r2SCAN predicts that Zr2Zn (I4/mmm) (r2SCAN structure) (remark: the lattice has imaginary phonons at 295 K in one or more functionals) has a ballistic conductance per unit area across the (001) plane of 0.491 ×10¹⁵ S/m², a ballistic conductance per unit area across the (100) plane of 0.697 ×10¹⁵ S/m², a ballistic conductance per unit area across the (110) plane of 0.665 ×10¹⁵ S/m², a ballistic conductance per unit area across the (101) plane of 0.686 ×10¹⁵ S/m² and a ballistic conductance per unit area across the (111) plane of 0.661 ×10¹⁵ S/m². CCSD(T)//ωB97X-D3(BJ) predicts that the gas-phase dissociative electron attachment e⁻ + AlEtCl2 → AlEtCl⁻ + Cl (remark: not checked against measurements) has a thermochemical threshold E_th(0 K) of 3.49 eV. ωB97M-V/SMD//B3LYP-D4 with no outer waters predicts that the aqueous conversion of [Zn(HS)(H2O)4]⁺ (distorted trigonal bipyramidal, singlet) to [Zn(HS)(H2O)3]⁺ (tetrahedral, singlet) (balanced by liquid water; ligand, in any protonation state: sulfide) (remark: not checked against measurements) has a standard ΔG at 25 °C of 0.1 kJ mol⁻¹. HSE06 on r2SCAN+rVV10 geometries gives layered hexagonal (held flat) GaN with Y on 50% of the cation sites (stress-free, one quasi-random Ga24Y24N48 cell) (remark: not checked against measurements) a total energy relative to the wurtzite structure of 147.3 meV per formula unit. HISS + transition-state theory with r2SCAN prefactors gives interstitial H in amorphous In-Zn oxide (In:Zn = 1:2) (156-atom sample no. 1) (remark: a learned potential made the glass; the activation energy is too high, to judge by measurements) a log10 of the defect diffusivity in cm²/s, charge +1, 100 °C of -17.3, a log10 of the defect diffusivity in cm²/s, charge +1, 200 °C of -13.9, a log10 of the defect diffusivity in cm²/s, charge +1, 300 °C of -11.7 and a log10 of the defect diffusivity in cm²/s, charge +1, 400 °C of -10.1. r2SCAN predicts that C_P in ZB InP (charge -1, atom: In with 1 C at 2.23 Å and 3 P at 2.61 Å, 2.2 Å from the defect) has a net Bader charge on In in the ground state of 0.89 e and an In Bader charge variation ΔQ with respect to the perfect lattice of 0.07 e. HSE06 (relaxed in HSE06) predicts that the nitrogen-on-oxygen substitutional defect in amorphous indium-gallium-zinc oxide (In:Ga:Zn molar ratio of 1:3:2) (O site originally coordinated by Ga (1.84 Å), Zn (1.88 Å) and In (2.22 Å)) (remark: a learned potential made the glass; not checked against measurements, and a related check on crystals missed; the RPA puts such levels lower in energy; one site in one model) has an E_CBM - E(+/-) of 1.60 eV. ωB97X-D3(BJ) gives the reactant complex of the gas-phase reaction HfCpCl3 + cyclo[NHSiH2NHSiH2] → Hf(cyclo[NSiH2NHSiH2])CpCl2 + HCl (singlet; second reactant: a molecular model of a silazane ring of two Si; surface modeled: silicon nitride) a Hf–Cl distance (bond broken in the reaction) of 2.43 Å, a Hf–Cl Mayer BO (bond cleaved in the reaction) of 0.93, a H–N distance (bond broken in the reaction) of 1.02 Å, a H–N Mayer BO (bond cleaved in the reaction) of 0.90, a Hf–N distance (bond formed in the reaction) of 2.33 Å and a MBO(Hf–N) for the bond formed during the reaction of 0.43. ωB97X-D3(BJ) predicts that gaseous Mn(OAc)2⁺ (quintet, cation of: bis(acetato)manganese) has a Mn partial atomic charge (Hirshfeld) of 0.77 e, a Hirshfeld charge on each acetato ligand of 0.11 e, a Hirshfeld spin population on the Mn atom of 3.89 and a Hirshfeld spin population on each acetato ligand of 0.06. r2SCAN-D4/SMD//B3LYP-D4 predicts that the aqueous cleavage of the Ti-N bond of Ti(NH2)3-NHTi(NH2)3 (a cluster model of a nitrogen-rich nitride of Ti) by acid hydrolysis with H3O⁺ (3 further explicit waters, etchant at 1 mol/L, hydrolysis) (remark: this method missed its lab check; the metal has fewer neighbors than in many solids, so may react far more easily than its film; the metal may hold too few waters; ωB97M-V's barriers on metals are below measured ones; forms with a further bridge, which can be much lower, were left out) has a Gibbs free energy of activation ΔG‡ at 25 °C for the greatest climb from the reactants or any previously reached minimum of 47.1 kJ mol⁻¹ and a log10 of the Eyring rate constant per bond (s⁻¹) at 25 °C and 1 M etchant of 4.5. HSE06 on r2SCAN geometries gives an O atom (bonded to 4 In; 3.62 Å from the defect) at an O vacancy holding one H (charge +1; as H on metal; the missing O was bonded to 1 In and 2 Zn; nearest metals Zn at 1.5 Å, Zn at 1.6 Å, In at 2.5 Å, Ga at 2.9 Å and Zn at 3.4 Å) in InGaZnO4 (amorphous, low density, 5.53 g/cm³) (remark: such values missed their lab check; a learned potential made the glass) a C_Q(¹⁷O) of 3.28 MHz. rev-vdW-DF2 gives gaseous Zn2(C10H24N3O)2(Me)2 in the saturated vapor over solid Zn2(C10H24N3O)2(Me)2 (C10H24N3O has SMILES CN(C)CC([O-])(CN(C)C)CN(C)C) (P21/c phase, molecular solid, 2 formula units in each primitive cell) (remark: this method missed its lab check on differences between like compounds; melting and decomposition are ignored; this method overstates metal-organics' vapor pressures, on average over tenfold; this functional's sublimation energies depend on the pseudopotentials) a vapor mole fraction y_i at P_sat = 1 Torr of 0.11.